Crystal  Space group  Case  Theory  Remark  Result
Ni₂Ga₂Al  P3̄m1  -  r²SCAN  -  a-axis length 4.015 Å; c-axis lattice parameter 4.837 Å; crystallographic density Dx 6.981 g/cm3; average nearest-neighbor distance 2.414 Å; avg. distance from Ga to its 11 NNs 2.657 Å
Sr₂MnZnO₂Se₂  P3m1  -  N12-SX  doubtful: the result may have an error that comes from the set-up or the analysis  onset of the high-absorption region (α ≥ 10/μm) 4.314 eV
LaScPd₂Ga₂  P3̄m1  -  rMS-RPBEl  doubtful: it includes the strain energy of another functional's geometry  formation energy from the elements -0.91 eV/atom
Ga₄TeSeS₂  P3m1  1 + 1 superlattice  HSE06+D3  doubtful: the cell isn't fully relaxed  calculated energy band gap 1.21 eV
WAl₅  P6₃22  -  rSCAN  -  formation energy from the elements -0.19 eV/atom
Hf₄Fe₃Ir  P4/mmm  -  BEEF-vdW  -  density of electronic states g(E) within roughly 0.4 eV on either side of the Fermi level 0.583 states/eV per atom; near-EF spin polarization 40.30 %; highest spin magnetic moment among all atomic sites 0.629 μ_B; E_MAE (easy axis > 0) -0.006 meV/atom; magneto-crystalline anisotropy energy (MAE) per volume (positive values favour an easy axis) -0.060 MJ/m³; local orbital moment on the most magnetic species 0.012 μ_B
Ca₂MgBeSb₂H₂  P3m1  1 + 1 superlattice  TM  -  atomic volume 19.2 Å3/atom
ScCuSi  Pnma  -  vdW-DF-cx  -  density of electronic states g(E) within roughly 0.4 eV on either side of the Fermi level 0.415 states/eV per atom
Cs₂MoBr₆  P3̄m1  -  HSE  -  magnetic moment 0.22 μB/atom
Sc₂Rh₄Ni₂BC  P4/mmm  2 + 2 superlattice  vdW-DF  -  density of electronic states g(E) within roughly 0.4 eV on either side of the Fermi level 0.462 states/eV per atom
SrCaAu₂Bi₂  P3m1  1 + 1 superlattice  N12-SX  -  calculated energy band gap 0.00 eV
HfBi₂  P4/nmm  -  GGA-PBEsol  -  formation energy from the elements -0.09 eV/atom